Simulation summary

DFT (PBEsol) gives Y2HfGeO7 (Cm) a mass per unit volume of 5.473 g/cm³, a nearest-neighbor distance averaged over all atoms of 1.908 Å, a length of lattice vector a of 6.857 Å, a cell parameter along the b axis of 9.261 Å, a unit-cell edge length c of 5.270 Å and a β angle of the conventional unit cell of 101.2 °. DFT (PBEsol) gives GeHfO4 (Cmmm) an effective mass of electrons of 0.33 m_e.